Formula, Functional, Remark, Result
a-SiBAlOx (Si:B:Al = 50:26:24), r2SCAN+rVV10, a learned potential made the glass, material density 2.298 g cm⁻³; E-modulus 65.4 GPa; ⟨CN_cation⟩ 3.78; bond length averaged over all bonds 1.605 angstrom; formation energy per atom -2.89 eV atom⁻¹
a-TiTaOx (Ti:Ta = 64:36), r2SCAN+rVV10, a learned potential made the glass, material density 5.620 g cm⁻³; E-modulus 107 GPa; ⟨CN_cation⟩ 5.71; bond length averaged over all bonds 1.953 angstrom; formation energy per atom -3.18 eV atom⁻¹
"a-Ge–Si–Te–S (31 at.% Ge, 9 at.% Si, 43 at.% Te and 17 at.% S)", r2SCAN+rVV10, a learned potential made the glass, material density 4.566 g cm⁻³; E-modulus 22.4 GPa; mean coordination number (MCN) 2.79; bond length averaged over all bonds 2.531 angstrom; formation energy per atom -0.0966 eV atom⁻¹
"a-As–Sb–Se (27 at.% As, 13 at.% Sb and 60 at.% Se)", r2SCAN+rVV10, a learned potential made the glass, material density 4.684 g cm⁻³; E-modulus 14.9 GPa; mean coordination number (MCN) 2.46; bond length averaged over all bonds 2.500 angstrom; formation energy per atom -0.0809 eV atom⁻¹